First-principles data

Formula, Case, Theory, Remark, Result
"SiF3-Si(SiH3)2GeH3/HF2⁻ etch reaction (SiGe cluster model, Si-Si bond breaking, aqueous)", "extra explicit waters: 3, etchant: 1 M, mechanism: associative", r2SCAN-D4/SMD//B3LYP-D4, "this method missed its lab check; in ωB97M-V/SMD it lies below a neighboring minimum, so is no barrier from that side", "Gibbs energy of the fourth transition state relative to the separated reactants (H transfer, 25 °C) -23.0 kJ/mol"
SiH2Cl2* → SiH2Cl* + Cl* on Ni/Si-terminated NiSi(111) with 8.6 preadsorbed CO per nm², supercell area of 1.16 nm², harmonic transition-state theory on rev-vdW-DF2, "this method missed its lab check on clean surfaces' barriers; the surface itself rearranges; the layer rearranges into a higher form than its reference, and a lower one may exist; the barrier may be too high, as the path starts above the reactants' lowest state", "log10 of the backward rate constant in s⁻¹ (300 °C, per site at unit coverages) -15.6"
β-Si3N4(0001) with 6.0 NH2 and 6.0 NH per nm², "band of the N-H stretch of weakly hydrogen-bonded NH2 bonded to Hf and Si (the higher in wavenumber of 2 such; one mode per cell) at the reacting site after the step N-H* + HfBr4 → N-HfBr3* + HBr, 1.5 nm² cell", rev-vdW-DF2, the product may have lower forms, mean length of the stretching bonds 1.025 Å
"pyridine adsorbed on hydroxylated monoclinic ZrO2(001), with 7.5 bridging OH per nm²", "adsorbed without dissociation, 0.93/nm²", HSE06-D3//r2SCAN+rVV10, not checked against measurements, adsorption energy (negative if bound) -1.09 eV
amorphous Ga-Zn oxide (Ga:Zn = 2:1), "O atom (bonded to 2 Ga and 1 Zn; 3.19 Å from the defect) at interstitial H (charge -1; as H on metal; nearest metals Ga at 1.6 Å, Ga at 3.3 Å, Ga at 3.4 Å, Ga at 3.5 Å and Ga at 3.5 Å)", LAK on r2SCAN geometries, "such values missed their lab check; a learned potential made the glass; usually not the lowest form at this charge; the sign means little, as η is near 1", quadrupole coupling C_Q of ¹⁷O 4.53 MHz
amorphous InGaZnO4, "one Ne atom, at one cell's lowest site, centred 2.53 Å from the nearest atom of the undisturbed glass, closest contact Ne to O 2.62 Å, at rest", r2SCAN+rVV10, a learned potential made the glass, Bader charge of Ne -0.04 e; largest displacement of an atom of the glass 0.11 Å; strain energy of the glass 0.03 eV
cleavage of the In–P bond by aqueous OH⁻ in the In(OH)2(H2O)-PH2 cluster model of InP, "hydrolytic pathway, 1 M etchant, 4 added explicit waters", LC-ωPBE-D3(BJ)/SMD//B3LYP-D4, this method missed its lab check; includes the metal's uptake of water; the metal may hold too few waters, "Gibbs energy of the reactant complex relative to the separated reactants (25 °C) -34.7 kJ/mol; Gibbs energy of the first transition state relative to the separated reactants (In-P breaks, 25 °C) 67.5 kJ/mol; Gibbs energy of the intermediate relative to the separated reactants (with the bond broken and no new group other than water on the metal, 25 °C) 53.0 kJ/mol; Gibbs energy of the second transition state relative to the separated reactants (H transfer, 25 °C) 57.9 kJ/mol; Gibbs energy of the product complex relative to the separated reactants (25 °C) -12.0 kJ/mol"
(2×1)-reconstructed Si(100) surface with each dimer atom capped by one H, "Sb atom (in C4H10O2Sb; bonded to 2 O, and to Si of the surface) of the adsorbed product of the step Si-H* + Sb(OEt)3 → Si-Sb(OEt)2* + EtOH, adsorption density 0.85 nm⁻²", HSE06 ΔSCF on r2SCAN+rVV10 geometries, "not checked against measurements; the product may have lower forms; less sure, as electrons probably drifted into a level that the hole pulls down", core-level Sb 3d5/2 binding-energy shift (relative to Sb bonded to 3 O in gaseous Sb(OEt)3) -2.08 eV